Calculated properties

[DFT-HSE06] Pd4Ag5(001) slab (I4/mmm), 6.0 Å film (remark: doubtful: it includes the strain energy of another functional's geometry): surface formation energy = 1.15 J/m²
[DFT-PBEsol] Ca2Ru3O8(110) slab (C2/m), 9.9 Å film (remark: doubtful): surface formation energy = 1.03 J/m²
[DFT-PBEsol] CaScHf2N4 (Imma): θ_D from the mean sound velocity = 625.9 K
[DFT-r2SCAN] LaPdSi(11-20) slab (P6_3/mmc), 6.3 Å film: surface formation energy = 1.36 J/m²